First-principles data

bare WC(0001), ending in W, ordered monolayer of the thiol C6H6S (R-SH → RS* + ½ H2, R = phenyl), 3.42 molecules per square nanometre, with 1 in the computational cell; optB88-vdW on rev-vdW-DF2 geometries (remark: this kind of calculation missed its lab check; such changes were mostly too negative; noisy by about 0.05 eV; a ring has leant over, and binds through its carbons); work function change upon coating -1.88 eV
bare GaN(10-10), ordered monolayer of C6H6O (R-OH → RO* + H*, R = phenyl, H* on a surface anion), 2.43 molecules per nm², 2 per cell; BEEF-vdW on rev-vdW-DF2 geometries (remark: this kind of calculation missed its lab check; such changes were mostly too negative); Φ<sub>coated</sub> − Φ<sub>uncoated</sub> (step in E<sub>vac</sub> at zero band bending) -0.77 eV
bare (111)-oriented gold surface, ordered monolayer of the carboxylic acid C12H24O2 (R-COOH → RCOO* + ½ H2, R = undecyl), 3.92 molecules per square nanometre, with 2 in the computational cell; BEEF-vdW on rev-vdW-DF2 geometries (remark: this kind of calculation missed its lab check; such changes were mostly too negative; without the herringbone reconstruction); work function change upon coating -0.44 eV
bare Pt(111), ordered monolayer of the carboxylic acid C13H23F3O2 (R-COOH → RCOO* + ½ H2, R = 12,12,12-trifluorododecyl), 5 molecules per nm², 1 per cell; BEEF-vdW on rev-vdW-DF2 geometries (remark: this kind of calculation missed its lab check; such changes were mostly too negative); work function change upon coating -0.12 eV
bare rutile SnO<sub>2</sub>(110), ordered monolayer of the amine C4H11N (R-NH2 → RNH2*, R = butyl), 2.33 molecules per square nanometre, with 1 in the computational cell; r2SCAN+rVV10 on rev-vdW-DF2 geometries (remark: this kind of calculation missed its lab check; sensitive to the slab's thickness; such changes were mostly too negative); Φ<sub>coated</sub> − Φ<sub>uncoated</sub> (step in E<sub>vac</sub> at zero band bending) -2.10 eV
bare Al(111), ordered monolayer of the thiol C11H24OS (R-SH → RS* + ½ H2, R = 11-hydroxyundecyl), 4.15 molecules per nm², 2 per cell; rev-vdW-DF2 (remark: this kind of calculation missed its lab check; such changes were mostly too negative; a thicker slab binds a little more weakly); work function change upon coating -0.99 eV
bare wurtzite ZnO(10-10), ordered monolayer of the thiol C6H6S (R-SH → RS* + H*, R = phenyl, H* on a surface anion), 3.98 molecules per nm², 2 per cell; rev-vdW-DF2 (remark: this kind of calculation missed its lab check; such changes were mostly too negative); Φ<sub>coated</sub> − Φ<sub>uncoated</sub> (step in E<sub>vac</sub> at zero band bending) -0.87 eV
bare Ir(111), ordered monolayer of the phosphonic acid C6H6F9O3P (R-PO(OH)2 → RPO3H* + ½ H2, R = 1H,1H,2H,2H-perfluorohexyl), 2.62 molecules per nm², 1 per cell; rev-vdW-DF2 (remark: this kind of calculation missed its lab check; such changes were mostly too negative); work function change upon coating 0.06 eV
bare (10-10)-oriented ruthenium surface, ordered monolayer of the amine C12H27N (R-NH2 → RNH2*, R = dodecyl), 4.36 molecules per square nanometre, with 1 in the computational cell; BEEF-vdW on rev-vdW-DF2 geometries (remark: this kind of calculation missed its lab check; such changes were mostly too negative); work function change upon coating -2.80 eV
bare (0001)-oriented titanium surface, ordered monolayer of the thiol C4H10S (R-SH → RS* + ½ H2, R = butyl), 5.39 molecules per square nanometre, with 2 in the computational cell; r2SCAN+rVV10 on rev-vdW-DF2 geometries (remark: this kind of calculation missed its lab check; r2SCAN+rVV10's magnetism here may be an artefact; such changes were mostly too negative; without spin, though the layer may be magnetic); work function change upon coating -2.36 eV
fully OH-capped 4H-SiC(0001) surface, one OH per topmost Si, ordered monolayer of the silanetriol C11H26O4Si (O-H* + R-Si(OH)3 → O-Si(OH)2R* + H2O, R = 11-hydroxyundecyl), 4.88 molecules per square nanometre, with 2 in the computational cell; rev-vdW-DF2 (remark: this kind of calculation missed its lab check; on the hexagonally stacked one of this polytype's two terraces; such changes were mostly too negative; the silanes aren't cross-linked; the uncoated slab has two close forms, which differ in work function); Φ<sub>coated</sub> − Φ<sub>uncoated</sub> (step in E<sub>vac</sub> at zero band bending) 1.69 eV
pristine (110) face of NiAl, ordered monolayer of the phosphonic acid C11H26NO3P (R-PO(OH)2 → RPO3H* + ½ H2, R = 11-aminoundecyl), 4.33 molecules per square nanometre, with 1 in the computational cell; r2SCAN+rVV10 on rev-vdW-DF2 geometries (remark: this kind of calculation missed its lab check; such changes were mostly too negative); work function change upon coating -3.01 eV
bare MgO(100), ordered monolayer of the carboxylic acid C7H6O2 (R-COOH → RCOO* + H*, R = phenyl, H* on a surface anion), 4.55 molecules per nm², 2 per cell; optB88-vdW on rev-vdW-DF2 geometries (remark: this kind of calculation missed its lab check; such changes were mostly too negative); Φ<sub>coated</sub> − Φ<sub>uncoated</sub> (step in E<sub>vac</sub> at zero band bending) 0.39 eV
bare (110)-oriented tantalum surface, ordered monolayer of the carboxylic acid C13H23F3O2 (R-COOH → RCOO* + ½ H2, R = 12,12,12-trifluorododecyl), 3.26 molecules per square nanometre, with 1 in the computational cell; optB88-vdW on rev-vdW-DF2 geometries (remark: this kind of calculation missed its lab check; such changes were mostly too negative; noisy by about 0.05 eV; a carboxylate has bent over, and binds through its carbon too); work function change upon coating -0.63 eV
bare AlN(10-10), ordered monolayer of the thiol C4H10S (R-SH → RS* + H*, R = butyl, H* on a surface anion), 4.32 molecules per nm², 2 per cell; rev-vdW-DF2 (remark: this kind of calculation missed its lab check; such changes were mostly too negative); Φ<sub>coated</sub> − Φ<sub>uncoated</sub> (step in E<sub>vac</sub> at zero band bending) -0.37 eV
pristine (110) face of RuAl, ordered monolayer of the thiol C6HF5S (R-SH → RS* + ½ H2, R = pentafluorophenyl), 3.99 molecules per square nanometre, with 2 in the computational cell; rev-vdW-DF2 (remark: this kind of calculation missed its lab check; r2SCAN+rVV10's magnetism here may be an artefact; such changes were mostly too negative; a packing with broken molecules is lower, so the layer may not last); work function change upon coating 0.33 eV
bare tetragonal SrTiO3(001), SrO-ended, ordered monolayer of the alcohol C10H5F17O (R-OH → RO* + H*, R = 1H,1H,2H,2H-perfluorodecyl, H* on a surface anion), 2.2 molecules per square nanometre, with 2 in the computational cell; r2SCAN+rVV10 on rev-vdW-DF2 geometries (remark: this kind of calculation missed its lab check; such changes were mostly too negative); Φ<sub>coated</sub> − Φ<sub>uncoated</sub> (step in E<sub>vac</sub> at zero band bending) 1.60 eV
bare Pd(111), ordered monolayer of the amine C10H6F17N (R-NH2 → RNH2*, R = 1H,1H,2H,2H-perfluorodecyl), 3.05 molecules per nm², 1 per cell; BEEF-vdW on rev-vdW-DF2 geometries (remark: this kind of calculation missed its lab check; r2SCAN+rVV10's magnetism here may be an artefact; such changes were mostly too negative); work function change upon coating -0.88 eV
bare (111)-oriented rhodium surface, ordered monolayer of the amine C6H7N (R-NH2 → RNH2*, R = phenyl), 3.22 molecules per square nanometre, with 1 in the computational cell; optB88-vdW on rev-vdW-DF2 geometries (remark: this kind of calculation missed its lab check; such changes were mostly too negative; noisy by about 0.05 eV); work function change upon coating -2.14 eV
clean Ta-terminated θ-TaN(0001), ordered monolayer of the thiol C10H5F17S (R-SH → RS* + ½ H2, R = 1H,1H,2H,2H-perfluorodecyl), 3.36 molecules per square nanometre, with 1 in the computational cell; optB88-vdW on rev-vdW-DF2 geometries (remark: this kind of calculation missed its lab check; such changes were mostly too negative; noisy by about 0.05 eV); work function change upon coating -0.56 eV
bare monoclinic ZrO2(001), ordered monolayer of the thiol C8H18S (R-SH → RS* + H*, R = octyl, H* on a surface anion), 2.48 molecules per nm², 2 per cell; optB88-vdW on rev-vdW-DF2 geometries (remark: this kind of calculation missed its lab check; such changes were mostly too negative; the surface may rebuild to a lower form; includes a rearrangement of the surface); Φ<sub>coated</sub> − Φ<sub>uncoated</sub> (step in E<sub>vac</sub> at zero band bending) -0.67 eV
bare Ni(111), ordered monolayer of the alkyne C8H6 (R-C≡CH → RCC* + ½ H2, R = phenyl), 3.85 molecules per nm², 2 per cell; rev-vdW-DF2 (remark: this kind of calculation missed its lab check; such changes were mostly too negative); work function change upon coating -1.35 eV
bare (001) facet of the β polymorph of Mo<sub>2</sub>N, ordered monolayer of the phosphonic acid C18H39O3P (R-PO(OH)2 → RPO3H* + ½ H2, R = octadecyl), 3.69 molecules per square nanometre, with 2 in the computational cell; BEEF-vdW on rev-vdW-DF2 geometries (remark: this kind of calculation missed its lab check; r2SCAN+rVV10's magnetism here may be an artefact; such changes were mostly too negative; protons moved, so the layer isn't quite the equation's product); work function change upon coating -0.92 eV
bare (111)-oriented silver surface, ordered monolayer of the carboxylic acid C11H5F17O2 (R-COOH → RCOO* + ½ H2, R = 1H,1H,2H,2H-perfluorodecyl), 3.47 molecules per square nanometre, with 1 in the computational cell; optB88-vdW on rev-vdW-DF2 geometries (remark: this kind of calculation missed its lab check; such changes were mostly too negative; noisy by about 0.05 eV); work function change upon coating 1.54 eV